DFT results

Compound  System  Theory  Remark  Result
Ga-Zn-O in the amorphous phase (Ga:Zn at. ratio 2:1)  O atom (bonded to 3 Ga; 2.76 Å from the defect) at an O vacancy (charge +2; the missing O was bonded to 3 Ga and 1 Zn; nearest metals Ga at 2.4 Å, Ga at 2.4 Å, Ga at 2.5 Å, Zn at 2.7 Å and Zn at 3.0 Å)  r2SCAN  such values missed their lab check; a learned potential made the glass; includes a lasting rearrangement of the glass  C_Q(¹⁷O) 5.14 MHz; asymmetry ηQ of the quadrupole coupling tensor 0.51
In-Zn-O in the amorphous phase (In:Zn at. ratio 2:1)  O atom (bonded to 3 In and 1 Zn; 2.80 Å from the defect) at an O vacancy (charge +2; the missing O was bonded to 3 In; nearest metals In at 2.0 Å, In at 2.5 Å, In at 3.4 Å, In at 3.5 Å and In at 3.7 Å)  r2SCAN  such values missed their lab check; a learned potential made the glass  C_Q(¹⁷O) 2.58 MHz; asymmetry ηQ of the quadrupole coupling tensor 0.76
amorphous multicomponent oxide with In, Ga and Zn cations in a mole ratio of 1:4:1  O atom (bonded to 3 Ga; 3.71 Å from the defect) at an O vacancy (charge +2; the missing O was bonded to 3 In and 1 Ga; nearest metals In at 2.4 Å, In at 2.5 Å, In at 2.5 Å, Ga at 2.5 Å and Ga at 3.2 Å)  HSE06 on r²SCAN geometries  such values missed their lab check; a learned potential made the glass; includes a lasting rearrangement of the glass; the sign means little, as η is near 1  C_Q(¹⁷O) -4.58 MHz
amorphous In-Ga oxide (In:Ga = 1:2)  O atom (bonded to 2 In and 2 Ga; 3.71 Å from the defect) at an O vacancy holding one H (charge -1; as H on metal; the missing O was bonded to 1 In and 3 Ga; nearest metals Ga at 1.4 Å, Ga at 2.0 Å, Ga at 2.3 Å, In at 3.1 Å and Ga at 3.3 Å)  r2SCAN  such values missed their lab check; a learned potential made the glass; metals trap two of the electrons, and in HSE06 such forms are almost never as stable as charge +1  C_Q(¹⁷O) -3.98 MHz; asymmetry ηQ of the quadrupole coupling tensor 0.42
amorphous Ga-Zn oxide (Ga:Zn = 5:1)  O atom (bonded to 2 Ga and 1 Zn at 1.82 to 2.20 Å), defect-free, quenched sample 4  LAK on r²SCAN geometries  such values missed their lab check; a learned potential made the glass  C_Q(¹⁷O) 3.83 MHz
low-density a-InGaZnO4 (ρ = 5.53 g/cm³)  O atom (bonded to 1 In, 1 Ga and 1 Zn; 2.93 Å from the defect) at an O vacancy with one H 4.3 Å away (charge +1; as H on metal; the missing O was bonded to 3 Ga and 1 Zn; the metals nearest to the vacant site are Ga at 2.1 Å, Zn at 2.2 Å, Ga at 2.4 Å, Ga at 2.5 Å and Ga at 3.1 Å)  HSE06 on r²SCAN geometries  such values missed their lab check; a learned potential made the glass; the structure isn't a minimum in HSE06  C_Q(¹⁷O) 5.87 MHz
amorphous multicomponent oxide with In, Ga and Zn cations in a mole ratio of 3:1:1  O atom (bonded to 3 In and 1 Ga at 1.88 to 2.29 Å), quenched, defect-free, sample ID 6  r²SCAN with semicore states  such values missed their lab check; a learned potential made the glass  C_Q(¹⁷O) -2.45 MHz
amorphous multicomponent oxide with In, Ga and Zn cations in a mole ratio of 2:3:1  O atom (bonded to 1 In and 2 Ga; 2.80 Å from the defect) at an O vacancy with one H 2.6 Å away (charge -1; as H on metal; the missing O was bonded to 3 In; the metals nearest to the vacant site are In at 1.5 Å, In at 2.0 Å, In at 2.3 Å, Ga at 3.1 Å and Zn at 3.2 Å)  r2SCAN  such values missed their lab check; a learned potential made the glass; metals trap two of the electrons, and in HSE06 such forms are almost never as stable as charge +1; the sign means little, as η is near 1  C_Q(¹⁷O) -4.46 MHz; asymmetry ηQ of the quadrupole coupling tensor 0.97